Calculated properties

| formula | space group | theory | result |
|---|---|---|---|
| trigonal Li₂HfN₂ | No. 164 | r²SCAN | ⟨ħω_LO⟩ 72 meV |
| monoclinic BiNbO₄ (bismuth orthoniobate) | No. 15 | r²SCAN | ⟨ħω_LO⟩ 60 meV |
| GaAcO3 | R-3c | r²SCAN | ⟨ħω_LO⟩ 64 meV |
| KHg2ScO4 | C2/m | r²SCAN | ⟨ħω_LO⟩ 55 meV; optical dielectric constant entering the Fröhlich polaron model 4.06; ε_static (polaron model input) 8.9 |